r²SCAN+rVV10 predicts that the reaction O-B(NMe2)2* + H2O → O-B(NMe2)(OH)* + HNMe2 (co-reactant's ligand exchange; following O-H* + B(NMe2)3 → O-B(NMe2)2* + HNMe2; the grafted B is bonded to one O of the surface) on hydroxylated α-cristobalite SiO2(101) (single silanols, 4.9 OH/nm²) (1.63 nm² cell) has a length of the new B-O bond in the product of 1.40 Å and a length of the new H-O bond in the product of 0.97 Å.